First-principles data

At the PBEsol ΔSCF on r²SCAN+rVV10 geometries level, a Zn atom (bonded to 2 C, and to O and Zn of the surface) of intact adsorbed ZnMe2 on bare a-InGaZnO4 surface (0.86 nm⁻² coverage) (remark: its lab check passed, but had no case like this; one small patch, and a learned potential made the glass; its calibration, in a metal, may not carry over; at best metastable, as a reacted form is lower) shows a core-level Zn 2p3/2 binding energy (from the vacuum level of the adsorbate-free surface, calibrated to one measured line) of 1027.91 eV.